DFT results

Si-Sn bond breaking by HF(aq) in SiGeSn modeled as a SiH2(OH)-SnH3 cluster, 1 M etchant, 3 more waters treated explicitly, associative channel
functional: PBE0-D3(BJ)/SMD//B3LYP-D4
remark: this method missed its lab check
Gibbs energy of the product complex relative to the separated reactants (25 °C): -63.4 kJ/mol

Hf-O bond scission in HfF3-OSi(OH)3 (Hf silicate cluster model) by H2O2 in water without O-O bond cleavage, 3 added explicit waters, c(etchant) = 1 mol/L, via initial addition of the new group to the metal
functional: ωB97M-V/SMD//B3LYP-D4
remark: this method missed its lab check; includes the metal's uptake of water; the metal may hold too few waters; forms with a further bridge, which can be much lower, were left out
Gibbs energy of the product complex relative to the separated reactants (25 °C): -67.9 kJ/mol

HF attack on a Si(OH)3-OGe(OH)3 cluster representing oxidized SiGe with Si–O bond rupture in aqueous medium, 1 M etchant, 3 more waters treated explicitly, associative channel
functional: PBE0-D3(BJ)/SMD//B3LYP-D4
remark: this method missed its lab check
Gibbs energy of the product complex relative to the separated reactants (25 °C): -5.8 kJ/mol

the aqueous cleavage of the Si-N bond of SiF-NH at a corner of the cage Si4(NH)6, whose other corners bear H (a cluster model of silicon nitride) by OH⁻, 3 further explicit waters, etchant at 1 mol/L, associative path
functional: LC-ωPBE-D3(BJ)/SMD//B3LYP-D4
remark: this method missed its lab check
Gibbs energy of the product complex relative to the separated reactants (25 °C): -106.8 kJ/mol

aqueous cleavage of the Sn-O bond of Sn(CH3)(OH)2-OSn(OH)2CH3 (a cluster model of a tin-oxo resist) by H2O2 (keeping its O-O bond), 3 added explicit waters, c(etchant) = 1 mol/L, via initial addition of the new group to the metal
functional: ωB97M-V/C-PCM//B3LYP-D4
remark: this method missed its lab check; includes the metal's uptake of water; the metal may hold too few waters; forms with a further bridge, which can be much lower, were left out
Gibbs energy of the product complex relative to the separated reactants (25 °C): 3.5 kJ/mol

aqueous VO(OH)2-OVO(OH)2 + HF2⁻ reaction (V–O cleavage, V2O5 cluster model), 3 added explicit waters, c(etchant) = 1 mol/L, via initial addition of the new group to the metal
functional: ωB97M-V/C-PCM//B3LYP-D4
remark: this method missed its lab check; includes the metal's uptake of water; the metal may hold too few waters; forms with a further bridge, which can be much lower, were left out
Gibbs energy of the product complex relative to the separated reactants (25 °C): 6.0 kJ/mol

the aqueous cleavage of the Si-O bond of SiF3-OB(OH)2 (a cluster model of borosilicate glass) by acid hydrolysis with H3O⁺, 3 further explicit waters, etchant at 1 mol/L, associative path
functional: ωB97M-V/C-PCM//B3LYP-D4
remark: this method missed its lab check; probably too high, as the hydronium must stay beside the bond
Gibbs energy of the product complex relative to the separated reactants (25 °C): 52.2 kJ/mol

Ti-N scission by H3PO4 at an oxidized Ti nitride surface (aqueous, cluster model Ti(OH)3-NH2), 3 added explicit waters, c(etchant) = 1 mol/L, via initial addition of the new group to the metal
functional: r²SCAN-D4/SMD//B3LYP-D4
remark: this method missed its lab check; includes the metal's uptake of water; the metal may hold too few waters
Gibbs energy of the product complex relative to the separated reactants (25 °C): -64.3 kJ/mol

aqueous cleavage of the Si-O bond of SiF3-OSi(CH3)3 (a cluster model of a silylated oxide or low-k film) by HF, 1 M etchant, 3 more waters treated explicitly, associative channel
functional: r²SCAN-D4/SMD//B3LYP-D4
remark: this method missed its lab check
Gibbs energy of the product complex relative to the separated reactants (25 °C): 11.5 kJ/mol

aqueous cleavage of the Si-H bond of Si(OSiH3)3-H (a cluster model of silicon's native oxide) by OH⁻ with N(CH3)4⁺, with 3 extra water molecules treated explicitly, 1 mol L⁻¹ preassembled etchant, via an associative pathway
functional: ωB97M-V/C-PCM//B3LYP-D4
remark: this method missed its lab check
Gibbs energy of the product complex relative to the separated reactants (25 °C): -108.0 kJ/mol

the aqueous cleavage of the Si-C bond of SiF3-CH(SiH3)2 (a cluster model of SiC or SiCO) by HF2⁻, 3 further explicit waters, etchant at 1 mol/L, associative path
functional: PBE0-D3(BJ)/SMD//B3LYP-D4
remark: this method missed its lab check
Gibbs energy of the product complex relative to the separated reactants (25 °C): -96.8 kJ/mol

hydrolytic Si–N scission by the acid H3O⁺(aq) in a Si(NH2)2F-NHSiH3 cluster representing silicon nitride, 1 M etchant, 6 more waters treated explicitly, associative channel
functional: ωB97M-V/SMD//B3LYP-D4
remark: this method missed its lab check
Gibbs energy of the product complex relative to the separated reactants (25 °C): -101.9 kJ/mol

aqueous Si(OH)3-OSi(OH)3 + HF2⁻ reaction (Si–O cleavage, SiO2 cluster model), 1 M etchant, 3 more waters treated explicitly, associative channel
functional: DLPNO-CCSD(T)/CBS//B3LYP-D4 plus ωB97M-V/SMD solvation
remark: this method missed its lab check
Gibbs energy of the product complex relative to the separated reactants (25 °C): -1.1 kJ/mol

aqueous oxidation of the Si-Si bond of SiH2-SiH2 in the ring SiH2(SiH2)3 (a cluster model of amorphous silicon) by HO2⁻, reactants plus 3 explicit H2O, etchant conc. 1 M, multistep oxidative route
functional: LC-ωPBE-D3(BJ)/SMD//B3LYP-D4
remark: this method missed its lab check
Gibbs energy of the product complex relative to the separated reactants (25 °C): -533.6 kJ/mol

aqueous GaF2(H2O)-OGa(OH)2(H2O) + HF2⁻ reaction (Ga–O cleavage, Ga2O3 cluster model), 3 added explicit waters, c(etchant) = 1 mol/L, via initial addition of the new group to the metal
functional: ωB97M-V/C-PCM//B3LYP-D4
remark: this method missed its lab check; includes the metal's uptake of water; the metal may hold too few waters; forms with a further bridge, which can be much lower, were left out
Gibbs energy of the product complex relative to the separated reactants (25 °C): -43.4 kJ/mol

reaction of the F⁻ anion with Ge(SiH3)(OH)2–SiH3 (model compound for SiGe) that cleaves the Ge–Si linkage in water, 1 M etchant, 3 more waters treated explicitly, associative channel
functional: LC-ωPBE-D3(BJ)/SMD//B3LYP-D4
remark: this method missed its lab check
Gibbs energy of the product complex relative to the separated reactants (25 °C): 16.5 kJ/mol

aqueous Ge–O bond-breaking reaction between H2O and Ge(OH)2F-OSiH3 (a molecular model of the oxide of SiGe), pure water, 3 explicit water molecules added, via the associative pathway
functional: LC-ωPBE-D3(BJ)/SMD//B3LYP-D4
remark: this method missed its lab check
Gibbs energy of the product complex relative to the separated reactants (25 °C): 17.0 kJ/mol

aqueous Si(OH)3-GeH3 + OH⁻ reaction (Si–Ge cleavage, SiGe cluster model), 1 M etchant, 3 more waters treated explicitly, associative channel
functional: r²SCAN-D4/SMD//B3LYP-D4
remark: this method missed its lab check
Gibbs energy of the product complex relative to the separated reactants (25 °C): -102.4 kJ/mol

aqueous cleavage of the Si-Sb bond of SiH2(OH)-SbH2 (a cluster model of antimony-doped silicon) by F⁻, 1 M etchant, 3 more waters treated explicitly, associative channel
functional: ωB97M-V/C-PCM//B3LYP-D4
remark: this method missed its lab check
Gibbs energy of the product complex relative to the separated reactants (25 °C): -43.1 kJ/mol

aqueous cleavage of the Zn-O bond of Zn(OH)(H2O)2-OZn(OH)(H2O)2 (a cluster model of an oxide of In, Ga, Zn or Sn, such as IGZO or ITO) by oxalic acid, 3 added explicit waters, c(etchant) = 1 mol/L, via initial addition of the new group to the metal
functional: LC-ωPBE-D3(BJ)/SMD//B3LYP-D4
remark: this method missed its lab check; includes the metal's uptake of water; the metal may hold too few waters; forms with a further bridge, which can be much lower, were left out
Gibbs energy of the product complex relative to the separated reactants (25 °C): -92.7 kJ/mol

the aqueous cleavage of the Ge-O bond of GeF3-OGe(OH)3 (a cluster model of GeO2) by HF with H3O⁺, 3 further explicit waters, etchant at 1 mol/L, its parts already together, associative path
functional: ωB97M-V/SMD//B3LYP-D4
remark: this method missed its lab check
Gibbs energy of the product complex relative to the separated reactants (25 °C): -39.3 kJ/mol

the aqueous cleavage of the Ge-Ge bond of GeHF2-GeH3 (a cluster model of germanium) by HF2⁻, 3 further explicit waters, etchant at 1 mol/L, associative path
functional: r²SCAN-D4/SMD//B3LYP-D4
remark: this method missed its lab check
Gibbs energy of the product complex relative to the separated reactants (25 °C): -7.8 kJ/mol

the aqueous cleavage of the Ge-O bond of Ge(OH)3-OGeH3 (a cluster model of GeO2) by HF2⁻, 3 further explicit waters, etchant at 1 mol/L, associative path
functional: PBE0-D3(BJ)/SMD//B3LYP-D4
remark: this method missed its lab check
Gibbs energy of the product complex relative to the separated reactants (25 °C): -0.7 kJ/mol

F⁻-induced Si–N bond scission in Si(NHSiH3)2(NH2)-NHSiH3 (a cluster representing silicon nitride) in water, 1 M etchant, 3 more waters treated explicitly, associative channel
functional: LC-ωPBE-D3(BJ)/SMD//B3LYP-D4
remark: this method missed its lab check
Gibbs energy of the product complex relative to the separated reactants (25 °C): 11.4 kJ/mol